gaseous CF3OO⁺, triplet, in loosely held pieces, cation of: trifluoromethylperoxyl radical by ωB97X-D3(BJ) → minimum interatomic separation between C and F 1.238 Å, minimum interatomic separation between C and O 2.462 Å, d(O–O) 1.195 Å
the gas-phase ion-pair formation e⁻ + SiI(OMe) → SiI⁺ + OCH3⁻ + e⁻ by CCSD(T)//ωB97X-D3(BJ) (remark: not checked against measurements) → thermochemical onset at 0 K 10.32 eV
a-HfSiO4, reaction Hf-O + H2 → Hf-H + H-O of one molecule with one Hf-O bond, attack on the Hf of an HfO5 unit at one 2.1 Å bond chosen for a low saddle point, leaving O shared by 3 Hf at 97° and 108° to that bond by rev-vdW-DF2 on r2SCAN+rVV10 geometries (remark: the same calculation in r2SCAN+rVV10 missed its lab check on reaction energies; a learned potential made the glass; the search is unsure in glasses with a metal; the attacked bond doesn't fully break) → product-state energy with the free molecule plus empty glass as the zero of energy (negative = more stable) 0.95 eV
4H-SiC(000-1) with an adlayer of H, reaction SiH4(g) + H* → SiH3* + H2(g) (exchange with a surface group; the molecule's Si atom gives one of its own H atoms to the leaving group, and takes the surface's) at a surface C atom, simulation cell of area 0.98 nm² by HSE06-D3(BJ)//r2SCAN+rVV10 (remark: not checked against measurements) → pre-reaction adsorption energy (negative = energetically favorable) -0.25 eV, ΔE from infinitely separated reactants to infinitely separated products -0.31 eV, reaction energy from isolated reactants to adsorbed products (before desorption) -0.38 eV, energy cost of releasing the product molecule from the surface into the gas phase 0.06 eV
In-Al-O in the amorphous phase, cation composition In:Al = 2:1 by TASK (remark: a learned potential made the glass; not checked against measurements; this method's gaps are too narrow, to judge by measurements on In-Ga-Zn oxides; larger cells give narrower gaps) → theoretical band gap including tail states 2.66 eV
GaN (wurtzite), Sc content 58.3% of cation sites, fully relaxed Sc28Ga20N48 supercell, one special quasi-random structure by PBEsol (remark: not checked against measurements) → √(C33^D/ρ) 6.59 km/s
gas-phase protolysis ScCp3 + HCOOH → Sc(HCOO)Cp2 + CpH by transition-state theory with Eckart tunneling on ωB97M-V//ωB97X-D3(BJ) (remark: this method missed its lab check on rates; overstated, as the saddle lies below the reactants) → log₁₀[k∞(100 °C)/(cm³ molec⁻¹ s⁻¹)] -9.5, log₁₀[k∞(200 °C)/(cm³ molec⁻¹ s⁻¹)] -9.6, log₁₀[k∞(300 °C)/(cm³ molec⁻¹ s⁻¹)] -10.1, log₁₀[k∞(400 °C)/(cm³ molec⁻¹ s⁻¹)] -10.6
triclinic ordered Hf0.5Zr0.5O2 (P-1), Zr-site Ta (Ta_Zr), ordered alloy by r2SCAN with HSE06 band edges (remark: this method missed its lab check on levels) → no-phonon line energy for hole trapping by the defect in charge state 0 4.52 eV, Franck-Condon shift dFC for capture of a hole by a center of charge 0 0.80 eV, average vibrational quantum for hole capture by a center of charge 0 78 meV, HR factor S, lower limit (h⁺ capture, charge state 0) 10.2, classical NMP hole-capture barrier (initial charge state 0) 4.36 eV, emission FWHM at room temperature for hole capture in charge state 0 0.62 eV
monoanion [MoO2(C2H2O4)(C2O4)(OH)]⁻ in water solution, distorted octahedral, singlet, ligand bound by 3 carboxyl O, protonated at carboxyl O ×2; ligand, in any protonation state: oxalate by B3LYP-D4/C-PCM with no outer waters → maximum harmonic frequency ω_max 3739 cm-1
bare, unpassivated amorphous InGaZnO4, C atom (bonded to 3 H and Si; C-Si 1.85 Å) of intact adsorbed SiMe3(NHSiMe3), adsorbate coverage of 0.86 per nm² by HSE06 ΔSCF on r2SCAN+rVV10 geometries (remark: not checked against measurements; one small patch, and a learned potential made the glass; a bond of the surface opens) → core-level C 1s binding-energy shift (relative to C bonded to 3 H and Si in gaseous SiMe3(NHSiMe3)) -0.16 eV
interstitial H near the interface of amorphous HfO2 on amorphous In3GaZn2O8, 3.0 Å into the amorphous In3GaZn2O8 from interface 1, bonded to 1 O at charge +1, bonded to 1 Ga + 1 In at charge -1 by TASK (remark: one site in one model; one charge is only metastable; the same calculation in HSE06 missed its lab check) → thermodynamic transition level ε(+1/0) relative to the valence band maximum of amorphous In3GaZn2O8 4.33 eV
reaction Co(Cp)* → Co* + (Cp)* on Co/Si-terminated CoSi2(110) by RPBE//rev-vdW-DF2 (remark: this method puts whole depositions too far uphill) → reaction energy at infinite separation of the adsorbed species -0.49 eV